monoclinic Pt6CoNiGe4Si4 (space group Cm, #8) was studied in DFT (PBEsol), where its N(E) within ~0.4 eV of EF equals 0.296 states/eV per atom.